First-principles data

We ran DFT (PBE) on the scandium copper indium oxide ScCu₂InO₄ [P3̄m1] (-1% biaxial strain in the (0001) plane) and found that its volume is 13.5 Å³ per atom.

When Zr2TiVSi4 [Pmm2] is calculated with MACE-MPA-0 (machine-learned potential), the volume is 16.3 Å³ per atom.